First-principles data

crystal	symmetry	case	functional	total spin moment m_s of the cell [μ_B]	maximum local spin moment [μ_B]
Li₂O₆SiTe	R3	vanadium dopant on a Te site, 1 in 7	DFT-r2SCAN	1	0.208